DFT results

With r2SCAN+rVV10, we obtain for the reaction SiHCl3(g) → SiHCl2* + Cl* (dissociative adsorption) at two bonded surface atoms (bare Si and bare Si) on otherwise H-covered Si(110) (1.25 nm² cell) a Si-Si bond length of the newly formed bond in the product of 2.37 Å and a r(Cl-Si), bond formed, in the product geometry of 2.09 Å.